First-principles data

The initial uptake of methylsilane with no inhibitor on bare Si(100), with buckled dimers (p(2×2)) versus amorphous Si2N2O with 1.7 NH2, 3.4 OH and 3.4 NH per nm² (precursor at 10 Pa) was studied in transition-state theory on HSE06-D3(BJ)//r2SCAN+rVV10 (no better than guessing on published processes) (remark: r2SCAN+rVV10 missed its lab check on sticking probabilities; first steps on ideal surfaces, not a film's selectivity; one patch of a glass that a learned potential made; the limits are for a further step that takes 1 s or no time; the slab has a lower form; this approach missed its lab check on selectivity; uptake on bare Si may be too low), where its lower bound for the base-10 logarithm of the ratio of uptake rates on clean, unterminated Si versus Si$_2$N$_2$O at 600 °C equals 6.3 and its upper limit of the log10 uptake rate ratio, bare Si vs. Si$_2$N$_2$O, at 600 °C equals 7.4.